First-principles data

- OH-covered a-SiO2 with 4.1 OH sites per nm², reaction O-H* + MgCp2 → O-Mg(C5H5)* + CpH (first ligand exchange), periodic cell with a 1.45 nm² cross section: HSE06-D3(BJ)//r2SCAN+rVV10 (remark: one patch of a glass that a learned potential made; the reference surface relaxed to a lower form) lowest unoccupied level of the slab (after the step, with any gaseous product gone, relative to vacuum) -1.49 eV